Simulation summary

Task: estimate the r²SCAN with a full core hole result for the O atom (of those within 4 Å) whose 1s level changes most at an O vacancy (charge 0) in amorphous mixed oxide of indium, gallium and zinc in the atomic proportions 2:3:1 (remark: such values missed their lab check; a learned potential made the glass; some sites may ionize in a larger cell; some sites include a lasting rearrangement of the glass).
Answer: mean shift of the O K-edge absorption onset for the 3 sites coordinated by 3 In and 1 Zn, relative to the same atom in the defect-free structure -0.45 eV, mean shift of the O K-edge absorption onset for the 5 sites coordinated by 1 In and 2 Ga, relative to the same atom in the defect-free structure -0.41 eV, ΔE_onset(O K-edge), defect minus pristine at the same atom, mean of 4 sites bonded to 1 In, 1 Ga and 1 Zn -0.07 eV, average shift in the center of gravity of the O K-edge absorption spectrum relative to the same atom without the defect (32 sites) -0.05 eV, first-moment (centroid) shift ΔE of the O K-edge absorption versus the same atom in the defect-free host, lowest of 32 sites -0.81 eV and shift in the center of gravity of the O K-edge absorption spectrum relative to the same atom in the defect-free structure, highest value among 32 sites 0.52 eV

Task: estimate the harmonic transition-state theory on RPBE//rev-vdW-DF2 result for the elementary step MoBr* → Mo* + Br* on the Si-terminated Mo3Si(110) surface bearing 14.8 pre-adsorbed Si per nm² (1.35 nm² cell) (remark: the surface itself rearranges; the layer has a lower arrangement that the search missed; the layer rearranges into a higher form than its reference, and a lower one may exist).
Answer: log10 of the forward rate coefficient in s⁻¹ at 200 °C 5.3, log10 of the forward rate coefficient in s⁻¹ at 300 °C 6.5, log10 of the forward rate coefficient in s⁻¹ at 400 °C 7.3 and base-10 logarithm of the per-site reverse rate constant in s⁻¹ at 300 °C and unit coverages 12.0

Q: What does r²SCAN with HSE06 band edges give for interstitial Ag in C (Fd-3m) (in the growth that favours it most, with chemical potentials relative to the elements of 0 eV for Ag) (remark: a lower state may be missing; not checked against measurements)?
A: The defect formation energy of the +1 charge state for EF at the valence band edge is 22.96 eV.

Q: What does DFT-PBEsol give for a 2-atom Ir cluster on bare InP(110) (lowest form found, including any reaction with the surface) (remark: the same calculation in r2SCAN+rVV10 missed its lab check; an atom lies within the surface; it reacts with the surface, and a lower structure may well be missing)?
A: The Eb = [n E_adatom/slab − E_cluster/slab − (n − 1) E_slab]/n is 0.42 eV.

Q: What does hybrid DFT (HSE06) give for Au on Si's site next to interstitial Li in diamond cubic Si (Fd-3m) (charge 0, spin 1, about C3v symmetry, nucleus: Si with 4 Si at 2.35 to 2.36 Å, 3.84 Å from the atom with the most spin, mean of 6 alike) (remark: the ground state is unsure; the isotropic part lacks core polarization)?
A: The A_iso(²⁹Si) is -5.20 MHz and the A_dip(²⁹Si) (A∥ = A_iso + 2A_dip) is -1.79 MHz.

Task: estimate the r²SCAN+rVV10 result for the band of the antisymmetric Si-O stretch of O bonded to Mg and two Si (mixed with the bend of OH bonded to Si; 2 modes per cell) at the reacting site before the step Mg-O-H* + HfCl4 → Mg-O-HfCl3* + HCl (earlier: MgCp2 binds at O-H and loses Cp as CpH, then H2O replaces the grafted group's Cp with OH, releasing CpH) on OH-terminated α-cristobalite SiO2(101) with 4.9 single Si-OH groups per nm² (1.6 nm² cell) (remark: not checked against measurements; other bonds also changed, which the equation doesn't show).
Answer: absolute IR intensity A per cell (E-field perpendicular to the surface) 39 km/mol

Task: estimate the r²SCAN+rVV10 result for a surface Hf atom (bonded to 3 O and 2 F, and to F of the adsorbate; 1.2 Å below the adsorbate-free surface's top heavy atom) beside reacted NF3 (split into NO (with O from the slab, with no bond to the surface) and 3 × F (on Hf)) on HfO2(001) (monoclinic, fluorinated, bridging F: 7.6 nm⁻²) (coverage 0.95 per nm²) (remark: one of several forms of this termination; the surface is metastable, as it has a lower form; other products may be lower).
Answer: Hf-O bond length (min) 2.00 Å, longest Hf–O bond length 2.17 Å, Hf-F bond length (min) 2.02 Å, longest Hf–F bond length 2.06 Å and r(Hf_surf–F_ads) 2.05 Å

Q: What does optB88-vdW//rev-vdW-DF2 give for Al(CH3)2Cp(ads) → Al(CH3)Cp(ads) + CH3(ads) on IrAl(110) with mixed Al/Ir termination (remark: the same calculation in rev-vdW-DF2 missed its lab check; an adsorbate's ring lies on the surface, and has nearly left its metal; close to its periodic image, so may depend on the cell's size)?
A: The activation energy from the adsorbed reactant is 0.38 eV.

Q: What does DFT (r2SCAN) give for a Ca-on-Sn substitution in tetragonal rutile tin(IV) oxide (net spin 3 μB at charge +1 and 2 μB at charge 0) (remark: the spin is unsure; a lower electronic state was found; one charge would lose its carrier to a band; from an extrapolated curve; such barriers missed their lab check, and real ones can be far lower)?
A: The classical barrier for electron capture at charge state +1 (configuration-coordinate diagram) is 2.36 eV.

Task: estimate the HSE06 ΔSCF on r²SCAN geometries result for an O atom (of a hydroxyl; neighbours Ga at 1.98 Å (which has 4 O), Zn at 2.05 Å (4 O), In at 2.23 Å (6 O); H at 1.023 Å; 1.02 Å from the defect) at interstitial H (charge +1; as a hydroxyl; nearest metals Zn at 2.4 Å, Ga at 2.5 Å, In at 2.6 Å, In at 2.8 Å and In at 2.9 Å) in amorphous mixed oxide of indium, gallium and zinc in the atomic proportions 4:1:1 (remark: a learned potential made the glass; without the cell's charged background, about 0.2 eV higher per unit of positive charge).
Answer: O 1s core-level binding energy shift relative to the O average in the defect-free film 2.23 eV

Task: estimate the r²SCAN+rVV10 result for the reaction OH* + H2O2 → OOH* + H2O (surface group's replacement) on amorphous InGaZnO4 with 6.9 OH per nm² (1.16 nm² cell) (remark: one patch of a glass that a learned potential made).
Answer: highest occupied level of the slab relative to the vacuum level before the reaction -5.88 eV, vacuum-referenced LUMO level of the slab prior to the reaction -4.02 eV and change in outward electric dipole moment per cell on forming the activated complex from the unreacted surface -0.34 e Å

Task: estimate the DFT (r2SCAN) result for an O atom (bonded to 2 Ga and 2 Zn; 3.25 Å from the defect) at an O vacancy holding one H (charge -1; as H on metal; the missing O was bonded to 2 Ga and 2 Zn; nearest metals Ga at 1.8 Å, Zn at 2.2 Å, Ga at 2.4 Å, Zn at 3.3 Å and Ga at 3.6 Å) in amorphous mixed oxide of indium, gallium and zinc in the atomic proportions 1:3:2 (remark: such values missed their lab check; a learned potential made the glass; metals trap two of the electrons, and in HSE06 such forms are almost never as stable as charge +1).
Answer: nuclear quadrupole coupling constant C_Q of ¹⁷O 1.92 MHz and ηQ 0.70

Q: What does PBE0-D3(BJ)/SMD//B3LYP-D4 give for the aqueous cleavage of the Si-N bond of Si(SiH3)3-NHSiH3 (a cluster model of silicon-rich nitride) by F⁻ (3 further explicit waters, etchant at 1 mol/L, associative path) (remark: this method missed its lab check; the vibrations don't confirm a saddle)?
A: The G_rel of the 3rd TS (Si-N bond-breaking step, T = 25 °C, zero at isolated reactants) is 80.9 kJ/mol.

Task: estimate the RPBE result for diffusion of the Ni_Ta-V_Ta complex in theta-tantalum(III) nitride (path: the lowest for long-range travel within one plane) (remark: not checked against measurements).
Answer: barrier height for migration 2.70 eV

Q: What does DFT-PBEsol give for O diffusion along the coincidence interface of Ru(0001) with N-terminated WC-type TaN(0001) (matched at 16:13 surface cells, rotated by 13.9°, TaN strained by 2.2% and 2.2%) (remark: the same calculation in r2SCAN missed its lab check; an idealized interface)?
A: The Ea along [2-1-10], with any defect formation energy included is 2.66 eV, the Ea along [01-10], with any defect formation energy included is 2.66 eV, the minimum activation energy over directions, referenced to bulk diffusion is 1.63 eV and the Ea,gb(min) − Ea,bulk + ΔE_seg is -0.45 eV.

Q: What does RPBE on r²SCAN geometries give for Rh at an interstitial site in tantalum diboride (TaB2) (P6/mmm) (remark: not checked against measurements; it pushes an atom of B off its site)?
A: The Rh defect formation energy (reference: elemental bulk Rh) is 5.34 eV.

Q: What does DFT-PBEsol give for HfO2 in the polar orthorhombic Pca2_1 structure with Y replacing 12.5% and Ti replacing 6.25% of the cations, charge-balanced by vacancies on 3.12% of the O sites (stress-free, one quasi-random Hf26Y4Ti2O62 cell, uniform polarization reversal with the polar and spacer layers swapping roles) (remark: not checked against measurements; the polar phase is strongly distorted)?
A: The barrier height for polarization switching is 55.9 meV per formula unit, the ΔE between final and initial polarization states, E_final − E_initial, with dopants kept on their original sites is 48.6 meV per formula unit and the spontaneous polarisation along c, taken as half the switched charge is 40.4 μC cm⁻².

Q: What does r²SCAN+rVV10 give for the ligand transfer Cl* + Htfac → tfac* + HCl (tfac = trifluoroacetylacetonate), which hands tfac to a top Cu atom (originally bonded to 3 Cl) on CuCl(110) (1.60 nm² cell) (remark: the whole slab distorted, so it may not be the real surface)?
A: The zero-point energy contribution to the adsorption energy prior to reaction is 0.01 eV and the difference in zero-point vibrational energy between the separated products and the separated reactants is -0.16 eV.

Task: estimate the hybrid DFT (HSE06) result for H_i near the a-La2O3/a-SiO2 interface (2.8 Å into the amorphous La2O3 from interface 1, bonded to 1 La + 1 O at charge +1, bonded to 4 La at charge -1) (remark: one site in one model).
Answer: M_tot (spin) for charge state +1 0.00 Bohr magnetons, d_min of the H atom (bond to O, q = +1) 0.969 Å and IAO partial charge on H (charge state +1) 0.35 e

Q: What does LAK ΔSCF on r²SCAN geometries give for a Zn atom (neighbours O at 1.95, 1.96 and 2.00 Å; H at 1.58 Å; nearest metal Zn at 2.81 Å; 1.58 Å from the defect) at an O vacancy with one H 4.2 Å away (charge -1; as H on metal; the missing O was bonded to 4 Zn; the metals nearest to the vacant site are Zn at 1.5 Å, Zn at 1.7 Å, In at 2.1 Å, Zn at 2.7 Å and Zn at 3.3 Å) in amorphous mixed oxide of indium, gallium and zinc in the atomic proportions 1:1:4 (remark: not checked against measurements; a learned potential made the glass; it may ionize in a larger cell; metals trap two of the electrons, and in HSE06 such forms are almost never as stable as charge +1; without the cell's charged background, about 0.2 eV higher per unit of positive charge)?
A: The Zn 2p core-level binding energy shift relative to the Zn average in the defect-free film is -0.20 eV.

Q: What does rev-vdW-DF2 give for an ordered monolayer of the phosphonic acid C6H7O3P (R-PO(OH)2 → RPO3H* + ½ H2, R = phenyl) on Nb(110) (clean surface) (3.72 molecules per nm², 2 per cell) (remark: not checked against measurements)?
A: The surface work function prior to functionalisation is 4.68 eV.

Q: What does binary-encounter-Bethe (BEB) theory on G0W0 levels//ωB97X-D3(BJ) give for gaseous Ni(CO)2(thf) (name: dicarbonyl(tetrahydrofuran)nickel) (remark: not checked against measurements)?
A: The total cross section for ionization by electron impact at 8 eV is 0.249 Å², the total cross section for ionization by electron impact at 10 eV is 0.937 Å², the total cross section for ionization by electron impact at 12 eV is 1.64 Å², the total cross section for ionization by electron impact at 15 eV is 3.13 Å², the total cross section for ionization by electron impact at 20 eV is 7.43 Å² and the total cross section for ionization by electron impact at 30 eV is 14.5 Å².

Q: What does ωB97M-V/SMD//B3LYP-D4 give for H3PO4-induced splitting of ScCl2(H2O)-OSc(OH)2(H2O) (Sc2O3 model cluster) at its Sc–O bond under aqueous conditions (3 further explicit waters, etchant at 1 mol/L, a path on which the metal first binds the new group) (remark: this method missed its lab check; includes the metal's uptake of water; the metal may hold too few waters; forms with a further bridge, which can be much lower, were left out)?
A: The electronic energy of the post-reactive complex measured from the reactants at infinite separation is -225.8 kJ/mol.

Task: estimate the r²SCAN+rVV10 result for a lone Co adatom on the Ta-alloyed Cu(100) surface, with Ta in 25% of top-layer sites (remark: the adatom is metastable, as it's lower once it enters or rearranges the surface; the adatom is partly embedded, or the surface buckles under it; the added element's arrangement is assumed).
Answer: adatom–Cu bond length (shortest) at the most stable site 2.35 Å, height h at the preferred adsorption site, above the top atom of the clean surface 1.20 Å, net atomic charge from Bader analysis at the most stable site -0.10 e and abs(μ_spin) on the adatom (Hirshfeld, lowest site) 1.80 Bohr magnetons

Q: What does PBEsol ΔSCF on r²SCAN+rVV10 geometries give for a C atom (bonded to 3 H and Ga; one of 3 alike) of intact adsorbed GaMe3 on a-Si3N4 terminated by F (4.3 nm⁻²) and NH (4.3 nm⁻²) (coverage 0.86 per nm²) (remark: its lab check passed, but had no case like this; one small patch, and a learned potential made the glass; the surface is metastable, as it has a lower form)?
A: The binding energy Eb of the carbon 1s level with respect to the vacuum level of the surface without adsorbates (calibrated to one measured line) is 288.00 eV.

Q: What does binary-encounter-Bethe (BEB) theory on Hartree-Fock orbitals with an ωB97M-V threshold give for gaseous Co(CO)(NO)(SMe2) (name: carbonyl(dimethyl sulfide)(nitrosyl)cobalt) (remark: not checked against measurements; its ionization threshold is unsure; spin-contaminated)?
A: The k_ion (Maxwellian electrons, kBT = 2 eV) is 6.9e-16 m³/s, the k_ion (Maxwellian electrons, kBT = 3 eV) is 3.8e-15 m³/s and the k_ion (Maxwellian electrons, kBT = 5 eV) is 2e-14 m³/s.

Task: estimate the DD-PBE0 on HSE06 geometries result for a vanadium-on-Si substitution in 3C-carborundum (F-43m) (3C polytype, charge -1, spin 1, about Td symmetry, nucleus: Si with 4 C at 1.89 Å, 5.34 Å from the atom with the most spin, mean of 12 alike) (remark: the isotropic part lacks core polarization).
Answer: A_iso(²⁹Si) -0.63 MHz and A_dip(²⁹Si) (A∥ = A_iso + 2A_dip) -0.09 MHz

Q: What does DFT (r2SCAN) give for a Zn atom (bonded to 4 O; to 5 O without the defect; 2.00 Å from the defect) at an O vacancy with one H 2.3 Å away (charge -1; as H on metal; the missing O was bonded to 1 Ga and 3 Zn; the metals nearest to the vacant site are Zn at 1.3 Å, Ga at 1.5 Å, Zn at 2.0 Å, Zn at 2.4 Å and Zn at 3.5 Å) in amorphous gallium zinc oxide with an atomic Ga:Zn ratio of 1:5 (remark: not checked against measurements; a learned potential made the glass; metals trap two of the electrons, and in HSE06 such forms are almost never as stable as charge +1; without the cell's charged background, about 0.2 eV higher per unit of positive charge; with the core hole its sign may differ)?
A: The Zn 1s binding energy shift in the initial-state approximation, relative to the Zn mean in the pristine film is 0.44 eV and the initial-state Zn 1s core-level binding energy shift relative to the same atom in the defect-free structure is 0.61 eV.

Task: estimate the r²SCAN molecular dynamics result for the recoil ejection of Se from the surface of monolayer of WSe2 (kick 50° from the outward normal at a random open azimuth to the Se atom, which has 3 Se-W bonds to the surface and is outermost, 1.51 nm² cell at 0 K, one trajectory after a recoil of 7.022 eV).
Answer: perpendicular kinetic energy E⊥ of Se at 271.16 fs 0.36 eV

Task: estimate the r²SCAN ΔSCF on r²SCAN+rVV10 geometries result for a surface O atom (bonded to 2 Al, and to Zr of the adsorbate; 0.7 Å below the adsorbate-free surface's top heavy atom) beside reacted Zr(NMe2)4 (turned into C8H25N4Zr (with H from the slab, on O)) on amorphous Al2O3 with 7.2 OH per nm² (coverage 0.45 per nm²) (remark: its lab check passed, but had no case like this; one small patch, and a learned potential made the glass; the surface is metastable, as it has a lower form; other products may be lower).
Answer: binding energy Eb of the oxygen 1s level with respect to the vacuum level of the surface without adsorbates (calibrated to one measured line) 535.38 eV, binding energy offset of the oxygen 1s photoemission peak from the substrate's own peak -0.66 eV, initial-state O 1s chemical shift referenced to the substrate signal -0.41 eV and screening component of the substrate-referenced oxygen 1s binding-energy shift -0.25 eV

Task: estimate the DFT-PBEsol result for the band of the antisymmetric deformation of CH3 bonded to C (the lower in wavenumber of 2 such; one mode per cell) at the reacting site after the step ZnEt2 → ZnEt* + Et* on bare (110)-oriented Mo (1.1 nm² cell) (remark: not checked against measurements; the product may have lower forms).
Answer: absolute IR intensity A per cell (E-field perpendicular to the surface) 0.3 km/mol

Task: estimate the DFT (r2SCAN) result for an In atom (bonded to 5 O; 3.79 Å from the defect) at interstitial H (charge -1; as H on metal; nearest metals Ga at 1.6 Å, In at 2.1 Å, Ga at 3.0 Å, Ga at 3.1 Å and Ga at 3.4 Å) in amorphous In-Ga oxide (In:Ga = 2:1) (remark: such values missed their lab check, which had only other elements; a learned potential made the glass; usually not the lowest form at this charge; the sign means little, as η is near 1).
Answer: ¹¹⁵In nuclear quadrupole coupling constant (C_Q) -328 MHz and ηQ 0.91